DFT results

(101) face of α-cristobalite (SiO2) bearing 4.9 single silanols (≡Si–OH) per square nanometre, reaction O-H* + Ti(C5Me5)(OMe)3 → O-Ti(OMe)3* + C5Me5H (first ligand exchange), in-plane supercell area of 1.63 nm²
functional: HSE06-D3(BJ)//r2SCAN+rVV10
remark: r2SCAN+rVV10 missed its lab check on barriers
activation energy Ea measured from the adsorbed state: 1.42 eV
transition-state energy relative to the separated reactants: 0.03 eV
reverse barrier from the adsorbed products: 0.85 eV

monoclinic HfO2 (P2_1/c), C_O-V_O pair, O sites: CN = 4 to Hf, d_avg = 2.20 Å, and CN = 4 to Hf, d_avg = 2.20 Å, M = 1 μB (q = -1), 0 μB (q = -2), metastable at q = -1
functional: HISS
remark: the host also self-traps holes; such values missed their lab check
vertical luminescence energy for valence-band hole capture, initial defect charge -2: 4.09 eV
vertical photoionisation energy for hole release from charge state -1: 5.99 eV